First-principles data

## ordered In₀.₁₂₅Ga₀.₁₂₅Al₀.₇₅ (Immm)
LDA results
electronic density of states near the Fermi level (within about 0.4 eV): 0.405 states/eV per atom

## Ge2 Si4 Ta3, (001)-cut slab, about 13 Å thick ({0001} on the underlying hexagonal axes)
LDA results
electronic density of states near the Fermi level (within about 0.2 eV): 0.590 states/eV per atom

## CsBiF₆ (cesium hexafluorobismuthate) (R3̄), (112̄0) face, 4.0 Å film
PBEsol results
ionization energy: 9.39 eV

## ReW2MoTe8 (Pm)
PBEsol results
remark: doubtful: it includes the strain energy of another functional's geometry
mixing energy relative to W₃MoTe₈ and Re₃MoTe₈ in the Pm structure: -1.520 meV/atom

## NbSTe (R3m)
PBE+D3(BJ) results
enthalpy of formation: -0.76 eV/atom

## Nb1 Si4 W1 (C2/m), (100) face, 4.0 Å film
rSCAN results
remark: doubtful: it includes the strain energy of another functional's geometry
γ_surf: 2.16 J m-2

## TaSiC2 (P63mc)
PBEsol results
elastic constant C33: 350.2 GPa
elastic constant C44: 70.49 GPa

## W2MoN3 (P-6m2), neutral Mo vacancy, 24-atom cell
PBEsol results
electronic density of states near the Fermi level (within about 0.4 eV): 0.450 states/eV per atom

## ordered Si₂.₂₅Ge₀.₇₅N₄ (P1)
PET-OMat-S (machine-learned potential) results
enthalpy of formation: -0.90 eV/atom

## GaAlN2 (R3m)
WC results
remark: doubtful: it includes the strain energy of another functional's geometry
enthalpy of formation: -0.96 eV/atom

## Ba3SrSc2Nb2O12 (P4mm)
LDA results
computed band gap: 0.50 eV

## SnHfO3 (R-3), sheet, 2 layers
rev-vdW-DF2 results
ionization energy: 5.21 eV

## Fe2 Mn1 (Cmmm)
MEAM (force field) results
polycrystalline shear modulus in the Voigt-Reuss-Hill approximation: 74.24 GPa
Young's modulus E in the Hill approximation: 193.1 GPa

## Ge1 Sb2 Se4 (R3m), neutral vacancy on the selenium sublattice (VSe) (site 2 of 4), 28-atom cell, from the pure elements
PET-MAD-S 1.6 (machine-learned potential) results
remark: doubtful: it includes the strain energy of another functional's geometry
formation energy: 1.73 eV

## MgSiO₃ (magnesium metasilicate) (R3c), neutral vacancy on the magnesium sublattice (VMg), 40-atom cell
PBEsol results
total spin magnetic moment of the cell: 2 μ_B
largest single-site spin moment (m_max): 0.204 μ_B

## rock-salt YSe (Fm-3m), Te substituting for Se, 1 in 16
PBE results
electronic density of states near the Fermi level (within about 0.4 eV): 0.525 states/eV per atom